Computed values

Q: What does r²SCAN+rVV10 give for RaPb2As2 (R-3m)?
A: The mean Bader basin volume (Ra) is 31.9 Å³, the mean Bader basin volume (Pb) is 31.5 Å³ and the mean Bader basin volume (As) is 34.2 Å³.